{"formula": "hexagonal HfSc2B6", "sg": "No. 191", "xc": "PBEsol", "density of states within about 0.4 eV of the Fermi level [states/eV per atom]": 0.244}